Simulation summary

formula	space group	system	theory	remark	result
bond scission in SiBrCH3* yielding SiCH3* + Br* on Si-terminated TiSi(210) (axes chosen so that b < c < a)	-	-	harmonic transition-state theory on RPBE//rev-vdW-DF2	-	decadic logarithm of the forward rate coefficient in s⁻¹ at 200 °C 8.5; decadic logarithm of the forward rate coefficient in s⁻¹ at 300 °C 9.1; decadic logarithm of the forward rate coefficient in s⁻¹ at 400 °C 9.6; base-10 logarithm of the per-site reverse rate constant in s⁻¹ at 300 °C and unit coverages 11.6
aqueous-phase silicon–carbon bond oxidation of Si(OSiH3)3-CH3 (a model cluster for a low-dielectric-constant organosilicate) with H2SO5 as the oxidant	-	+3 explicit H2O, [preassociated etchant] = 1 M, stepwise oxidation	LC-ωPBE-D3(BJ)/SMD//B3LYP-D4	this method missed its lab check	G_rel of the reactant complex (RC) at 25 °C, with the infinitely separated reactants set to zero 28.6 kJ/mol; ΔG_TS1 vs. isolated reactants (Si–O bond making plus 2 H transfers, T = 25 °C) 112.1 kJ/mol; Gibbs energy of the addition intermediate at 25 °C measured from the isolated reactants 109.7 kJ/mol; Gibbs energy of the second transition state relative to the separated reactants (C-O forms, Si-C breaks, O-O breaks and H transfer, 25 °C) 191.6 kJ/mol; ΔG of the product complex vs. separated reactants (25 °C) -320.4 kJ/mol
(101) surface of α-cristobalite SiO2 with a single-silanol density of 4.9 nm⁻²	-	surface O atom (bonded to Si, and to Zr of the adsorbate; 0.3 Å below the adsorbate-free surface's top heavy atom) beside the adsorbed product of the step O-Zr(NMe2)3* + NH3 → O-Zr(NH2)(NMe2)2* + HNMe2 (earlier: Zr(NMe2)4 binds at O-H and loses NMe2 as HNMe2), adsorbate coverage of 0.61 per nm²	r2SCAN ΔSCF on r2SCAN+rVV10 geometries	its lab check passed, but had no case like this; the product may have lower forms	O 1s core ionization energy (relative to the vacuum level of the surface with no adsorbate, calibrated using one experimental peak) 536.28 eV; O 1s chemical shift referenced to the substrate's own O 1s line -1.69 eV; initial-state O 1s chemical shift referenced to the substrate signal -0.99 eV; core-hole screening contribution to the O 1s BE shift relative to the substrate signal -0.70 eV
tetragonal Ta4N5	I4/m	silicon incorporated on the nitrogen sublattice, lowest-energy inequivalent site, rich limits bounded by the elemental phases or spontaneous vacancy formation, competing compounds not considered	PBEsol on r2SCAN geometries	not checked against measurements	solution energy of Si under Ta-rich conditions, relative to bulk Si 2.61 eV; solution energy of Si under N-rich conditions, relative to bulk Si 4.88 eV
cubic Ge	Fd-3m	under (111)[11-2] shear, all other stress components relaxed	r2SCAN meta-GGA	-	true shear stress at a shear strain of 21% 5.97 GPa; true shear stress at a shear strain of 24.5% 6.16 GPa; true shear stress at a shear strain of 28% 6.21 GPa; true shear stress at a shear strain of 31.5% 6.26 GPa; true shear stress at a shear strain of 35% 6.19 GPa; true shear stress at a shear strain of 38.5% 6.00 GPa
CoCl + H⁺ + 2e⁻ channel in the electron ionization of gas-phase CoHCl	-	-	B2GP-PLYP-D3(BJ)//ωB97X-D3(BJ)	not checked against measurements; spin-contaminated; an electronic state is unsure	thermodynamic threshold (T = 0 K) 16.64 eV
amorphous In-Ga-Zn oxide (In:Ga:Zn = 3:1:1)	-	In atom (bonded to 6 O; to 5 O without the defect; 3.97 Å from the defect) at an O vacancy (charge +2; the missing O was bonded to 2 In and 2 Zn; nearest metals Zn at 2.2 Å, In at 2.4 Å, In at 2.5 Å, Zn at 2.7 Å and Ga at 3.4 Å)	r2SCAN meta-GGA	such values missed their lab check, which had only other elements; a learned potential made the glass	C_Q(¹¹⁵In) -254 MHz; asymmetry parameter of the nuclear quadrupole interaction 0.36
gas-phase dissociative electron attachment e⁻ + AlMe(OtBu) → Al(OtBu) + CH3⁻	-	-	ωB97M-V//ωB97X-D3(BJ)	not checked against measurements	thermodynamic threshold (T = 0 K) 1.18 eV